r2SCAN+rVV10 predicts that Pb2SnC12F6 (P1) has a bulk modulus of 88 GPa.

In experiments on MnO2 (phase not stated), the formation enthalpy is -124.5 kcal/mol, or -1.8 eV/atom (298 K, crystalline). r2SCAN+U predicts that MnO2 (Pa-3) has an enthalpy of formation of -1.23 eV atom⁻¹.

r2SCAN gives Na2CrO3 (Fddd) an enthalpy of formation of -2.02 eV atom⁻¹.

DD-r2SCANH with spin-orbit coupling predicts that Li3TaS4 (P-43m) has a DD-r²SCANH direct–fundamental gap difference Eg,dir − Eg of 0.32 eV.

In the lab, CsBr (Pm-3m) shows a density of 4.44 g/cm³ (Tl-activated scintillator) and a cohesive energy of 591 kJ/mol (heats of formation). r2SCAN+rVV10 gives CsCl-type CsBr (Pm-3m) a crystallographic density Dx of 4.57 g/cm^3 and an E_coh of 3.19 eV atom⁻¹.

GW (G0W0@r2SCAN) gives Ba3TiO5 (I4/mcm) a calculated energy gap of 4.79 eV.

r2SCAN gives CrBe2 (Fd-3m) a bulk modulus of 125 GPa.

HSE06 predicts that Be2(BO3)F (R-3c) has a calculated minimum vertical gap between the valence and conduction bands of 8.16 eV.

r2SCAN+rVV10 gives TeI2 (P21/c) a crystallographic density Dx of 5.34 g/cm^3, an energy above the lowest-energy combination of other phases of 44 meV per atom and an E_coh of 1.87 eV atom⁻¹.

r2SCAN predicts that NaBa3Ru2O9 (P63/mmc) has an enthalpy of formation of -2.12 eV atom⁻¹.

r2SCAN+rVV10 predicts that Ag2PtBr4 (Cmce) has a crystallographic density Dx of 6.63 g/cm^3, an energy above the lowest-energy combination of other phases of 33 meV per atom and an E_coh of 2.97 eV atom⁻¹.

r2SCAN+rVV10 predicts that YNI (C2/m) has a net magnetization of 0.00 μ_B/atom.

the learned potential PET-OMat (on structures that it relaxed and DFT didn't) gives NiAg7O2 (R-3m) (ion: Ag, by: vacancy) an activation energy for Ag vacancy hopping (machine-learned force field) of 0.59 eV.

As measured, V2O5 (Pmmn) has a cohesive energy of 5.6292 eV per atom (0 K). As measured, V2O5 (orthorhombic, Pmmn) has a density of 3.35 g/cm³. r2SCAN predicts that V2O5 (I213) (ISPIN = 1) has a crystallographic density Dx of 2.20 g/cm^3 and an E_coh of 5.77 eV atom⁻¹.

LDA predicts that Nb3Ni2Si (Fd-3m) (compare: mixture) has a calculated Eg (LDA) of 0.00 eV.

r2SCAN predicts that LaNi4Pt (Cmmm) has a maximum on-site magnetic moment of 0.56 Bohr magnetons, a saturation magnetisation μ_0M_s of 0.23 T, a magnitude of the spin polarisation P at the Fermi energy of 54 % and a FM stabilisation energy against the most favourable competing order of 25 meV per magnetic atom.